r2SCAN predicts that a H interstitial defect in β-gallium sesquioxide (charge state +1, Cs symmetry) has a H–O bond length at the defect of 1.062 Å, a d(H···O) from the defect H to the closest acceptor it faces of 1.415 Å and a total spin magnetic moment of 0 μB.

r2SCAN+rVV10 predicts that RP-structured Ba2HfO4 ((001) film, -2% epitaxial strain, I4/mmm phase, ideal RP cell axes, a ≤ b) (remark: this method missed its lab check; r2SCAN+rVV10 missed a lab check of how strain shifts anatase's soft mode) has a soft-mode frequency along the a axis of 119 1/cm, a soft-mode frequency along the b axis of 119 1/cm, a frequency of the c-polarised soft phonon of 143 1/cm, a soft-mode share of the a-axis lattice permittivity of 0.31, a relative contribution of the soft mode to the lattice dielectric constant along b of 0.31 and a Δε_soft/ε_ion along c of 0.32.

r2SCAN on HSE06 geometries predicts that a Fe substitutional on Si in β-trisilicon tetranitride (charge -1, spin 5/2, about Cs symmetry, nucleus: Si with 4 N at 1.69 to 1.75 Å, 3.11 Å from the atom with the most spin, mean of 2 alike) has an atomic spin population (Voronoi partitioning) of 0.016 electrons.

B2GP-PLYP-D3(BJ)//ωB97X-D3(BJ) gives the gas-phase dissociative ionization e⁻ + Sn(iPr)(NMe2) → Sn(NMe2)⁺ + iPr + 2 e⁻ (remark: not checked against measurements) a reaction threshold energy from thermochemistry at 0 K of 8.31 eV.

r2SCAN+rVV10 predicts that a heterostructure of monolayer BN on polar monolayer CuBiP2Se6 (√7×√7/1×1 supercell, twist angle 19°, polar layer strained to match, its polarization pointing toward BN, which is on its Cu side) (remark: not checked against measurements) has a valence band maximum relative to the vacuum above (at 0.50 of the way from Γ to M in the supercell's folded zone) of -5.599 eV, a layer 1 contribution to the VBM (layers counted from the bottom) of 100 %, a layer 2 contribution to the VBM (layers counted from the bottom) of 0.00 %, a conduction band minimum at the supercell Γ point relative to the vacuum level above of -3.952 eV, a layer 1 contribution to the CBM (layers counted from the bottom) of 99 % and a layer 2 contribution to the CBM (layers counted from the bottom) of 1 %.

ωB97M-V/SMD//B3LYP-D4 with 12 explicit outer waters and a learned potential's vibrations gives the aqueous conversion of [TaF(OH)5]⁻ (octahedral, singlet) to [TaF(OH)5(H2O)]⁻ (pentagonal bipyramidal, singlet) (balanced by liquid water) (remark: not checked against measurements; unsure by about 10 kJ/mol) a change in standard Gibbs free energy at 25 °C of 27.0 kJ/mol.

rev-vdW-DF2 predicts that MoOI4* → MoI4* + O* on the Mo/Si-terminated (110) surface of tetragonal MoSi2 (remark: this method missed its lab check) has a barrier height from the adsorbed reactant to the transition state of 0.80 eV and an energy of the activated complex relative to the reactant in the gas phase of -5.72 eV.

HISS gives an O vacancy near the interface of amorphous HfO2 on amorphous InGaZn4O7 (5.4 Å into the amorphous HfO2 from interface 1, at a site bonded to 3 Hf) (remark: one site in one model; one charge is only metastable; the glass itself may hold the carrier; the same calculation in HSE06 missed its lab check) a thermodynamic transition level ε(+1/0) relative to the valence band maximum of amorphous InGaZn4O7 of 4.08 eV.

r2SCAN+rVV10 predicts that a surface Al atom (bonded to 6 Ru and 4 Al, and to I and Ti of the adsorbate; 0.1 Å below the adsorbate-free surface's top heavy atom; one of 2 alike) beside reacted TiI4 (split into I3Ti (on Al and Ru) and I (on Al and Ru)) on bare RuAl(110) (coverage 1.00 per nm²) (remark: other products may be lower) has a shortest Al–Ru bond of 2.47 Å, a maximum Al–Ru bond length of 2.59 Å, a shortest Al–Al bond of 2.85 Å, a largest bonded Al–Al distance of 2.97 Å, an aluminum–iodine bond distance to the adsorbate of 2.80 Å and an aluminum–titanium bond distance to the adsorbate of 2.81 Å.

r2SCAN+rVV10 predicts that a restructured amorphous Ta2O5 surface bearing OH groups following uptake of 3.1 HF per nm² (1.27 nm² surface cell) (remark: one patch of a glass that a learned potential made) has a modification-induced vacuum level shift, measured against the potential deep inside the slab of 0.42 eV.

HSE06-D3(BJ)//r2SCAN+rVV10 with a ωB97M-V cluster correction predicts that the reaction SiHCl3(g) → SiHCl2* + Cl* (dissociative adsorption; SiHCl2 goes to the Sn atom and Cl to the Si atom) at the two atoms of one dimer (bare Si and bare Sn) on otherwise H-covered Si(001) with a (2×1) reconstruction (2.36 nm² surface cell) (remark: r2SCAN+rVV10 missed its lab check on barriers) has an activation barrier relative to the adsorbed state of 0.57 eV, an apparent activation energy (TS relative to the separated reactants) of 0.03 eV, an activation energy of the reverse reaction of 2.06 eV and a ΔE‡_overall, largest rise from any state to a subsequent one of 0.57 eV.

PBE0-D3(BJ)/SMD//B3LYP-D4 gives Si–O bond cleavage in the low-k organosilicate cluster model Si(CH3)3–OSiH3 by HF2⁻ with NH4⁺ in aqueous solution (explicit solvation by 3 extra waters, 1 molar etchant in preassociated form, direct channel, not via an adduct) (remark: this method missed its lab check; the change with temperature is unreliable) a log10 of the per-bond transition state theory rate in s⁻¹ at 80 °C with 1 M preformed etchant complex of -1.0.

HSE06 predicts that C on N's site in Si2N2O (space group Cmc21) (charge 0, spin 1/2, about C1 symmetry, nucleus: N with 3 Si at 1.72 to 1.73 Å, 2.82 Å from the atom with the most spin) has an a_iso(¹⁴N) of 7.15 MHz, a ¹⁴N anisotropic hyperfine constant b (A∥ = a + 2b) of 1.61 MHz, a ¹⁴N nuclear quadrupole coupling constant of -2.17 MHz, an asymmetry parameter η of 0.09, an atomic spin population (Voronoi partitioning) of 0.030 electrons and a Ns↑ − Ns↓ in the atom's PAW sphere of 0.003 electrons.

RPBE gives a single ruthenium atom on the clean, distorted (100) face of cubic TaN (prior to any reaction with the substrate) (remark: the same calculation in r2SCAN+rVV10 missed its lab check; rests on an intact structure that is metastable against reacting with the surface; a soft, vacancy-free slab, unlike the real crystal) an energy gain on adsorption of an isolated atom, E(slab) + E(free atom) − E(adatom/slab) of 3.95 eV.

ωB97M-V//ωB97X-D3(BJ) gives the SnBr2 + F⁻ channel of DEA to gaseous SnFBr2 (remark: not checked against measurements) a reaction threshold energy from thermochemistry at 0 K of -0.34 eV.

DD-RSH-CAM gives interstitial Cr in rhombohedral BaTiO3 (space group R3m) (remark: a lower state may be missing; less sure for a partly filled d or f shell; an unsure finite-size correction; this method missed its lab check) a (+3/+6) level relative to the valence band maximum of 0.79 eV and a (+3/+6) level's depth below the conduction band minimum of 4.51 eV.

r2SCAN gives BAs (space group F-43m) (in shear on (111) along [11-2], other stresses relaxed) an interatomic distance of the most elongated B-As neighbor pair at 38.5% applied shear strain of 2.198 Å, an interatomic distance of the most elongated B-As neighbor pair at 42% applied shear strain of 2.219 Å, an interatomic distance of the most elongated B-As neighbor pair at 45.5% applied shear strain of 2.241 Å and an interatomic distance of the most elongated B-As neighbor pair at 49% applied shear strain of 2.270 Å.

r2SCAN+rVV10//rev-vdW-DF2 predicts that the reaction MoO(acac)2(OH)* → MoO2(acac)2* + H* on Mo(321) (acac: acetylacetonate) (remark: the same calculation in rev-vdW-DF2 missed its lab check) has a barrier height from the adsorbed reactant to the transition state of 0.91 eV.

r2SCAN+rVV10 predicts that NO adsorbed on bare NiAl(110) (coverage 1.08 per nm², intact) (remark: this method missed its lab check) has an E_ads (negative for stable adsorption) of -2.05 eV.

a collision-limit estimate on r2SCAN-D4//PBE0-D3(BJ) predicts that the gas-phase reaction MoCp2H2 → MoCp2H + H (remark: not checked against measurements) has an upper-limit estimate of log10(k∞ / s⁻¹) at T = 200 °C of -13.4, an upper-limit estimate of log10(k∞ / s⁻¹) at T = 300 °C of -8.1 and an upper-limit estimate of log10(k∞ / s⁻¹) at T = 400 °C of -4.4.

r2SCAN-D4//ωB97X-D3(BJ) gives the gas-phase dissociation SiCl(OSiH3) → SiCl + SiH3O (remark: not checked against measurements) a 0 K bond dissociation energy of 5.23 eV.

r2SCAN+rVV10 predicts that the band of the antisymmetric Si-Cl stretch of Cl bonded to Si (one mode per cell) at the reacting site after the step SiH2Cl2(g) → SiHCl2* + H* (at two bonded surface atoms (bare Ge and bare Ge)) on otherwise H-covered Ge(110) (1.4 nm² cell) (remark: not checked against measurements; this method's intensities are noisy on Si and Ge, and weak ones by twofold or more; the product may have lower forms) has an IR band intensity per simulation cell (electric field along the surface normal) of 0.0 km/mol.

LDA on r2SCAN+rVV10 geometries predicts that an MFM capacitor at V = 0 (film: Pca21 Hf0.5Zr0.5O2 (111), both electrodes: Ru (0001)) (6 cation planes thick, ordered alloy, hcp Ru strained to fit the film, abrupt single-domain model, polarization counted from cubic fluorite, with Al in place of all the outermost cations and 1/2 O removed for each outermost cation at its top interface) (remark: not checked against measurements; such voltages were far off in lab checks, mostly with the wrong sign) has a built-in potential difference at zero D field (electron SBH, top minus bottom) of -0.02 V.

HSE06 + Boltzmann transport with a constant mean free path gives beta1-Mg3In (at the r2SCAN equilibrium geometry) (remark: not checked against measurements) an orbital contribution to the transverse MR ratio (3-axis avg., B·λ = 100 T·nm) of 7.1 %, an orbital contribution to the transverse MR ratio (3-axis avg., B·λ = 1000 T·nm) of 110 %, an orbital Δρ∥/ρ0 averaged over three axes at Bℓ = 100 T·nm of 4.0 % and an orbital Δρ∥/ρ0 averaged over three axes at Bℓ = 1000 T·nm of 47 %.